DFT results

| crystal | case | theory | remark | initial-state zinc 1s core-electron binding energy minus its mean value in the film without defects [eV] | initial-state ΔBE(Zn 1s) vs. the same atom without the defect [eV] |
|---|---|---|---|---|---|
| amorphous InGaZnO4 with a low mass density of 5.53 g cm⁻³ | Zn atom (bonded to 4 O; 3.13 Å from the defect) at an O vacancy (charge +2; the missing O was bonded to 2 In and 2 Zn; nearest metals In at 2.0 Å, Zn at 2.5 Å, In at 2.6 Å, Zn at 3.1 Å and Zn at 3.3 Å) | DFT-r2SCAN | not checked against measurements; a learned potential made the glass; includes a lasting rearrangement of the glass; without the cell's charged background, about 0.2 eV higher per unit of positive charge; with the core hole its sign may differ | 0.33 | 0.10 |